First-principles data

According to PET-OMAD-S (machine-learned potential), Ta2WAu (space group Ama2) has a formation energy of 0.0 eV per atom.
At the DFT-HSE06 level, a silver-on-zinc substitution (AgZn) in Ba$_3$Zn$_2$P$_4$ (space group #12) (1 in 8) (remark: doubtful: it includes the strain energy of another functional's geometry) shows a substitution energy of 1.0 eV.
At the r2SCAN+SOC level, La5In3 (space group C2/c) shows a density of states within about 0.4 eV of the Fermi level of 1.013 states/eV per atom.
According to DFT-r2SCAN, a neutral vacant copper site (VCu) in CaCu$_4$Si$_3$ (space group #123) (32-atom cell, from the pure elements) has a formation energy of 1.4 eV.
According to DFT-PBEsol, a neutral Zn vacancy (site 2 of 3) in Ba2AgZn4Ge3 (space group P-4m2) (40-atom cell) has a density of states within about 0.4 eV of the Fermi level of 0.363 states/eV per atom.
At the DFT-PBEsol level, a neutral I vacancy (site 1 of 3) in TlIn4I5 (space group Immm) (30-atom cell, from the pure elements) shows a formation energy of 2.6 eV.
According to DFT (LDA), the (010) surface of PbCd$_3$S$_4$ (space group #8) (8.4 Å film) (remark: doubtful: it includes the strain energy of another functional's geometry) has a surface energy of 0.4 J/m².
According to DFT-r2SCAN, a zirconium-on-thorium substitution (ZrTh) (8-fold site) in Th$_5$Pb$_3$ (space group #193) (1 in 20) has a lattice constant a of 9.504 Å, a lattice constant c of 6.489 Å, a mean distance from the doped site to its 8 nearest neighbours of 3.252 Å and a change in volume per atom of -1.450 %.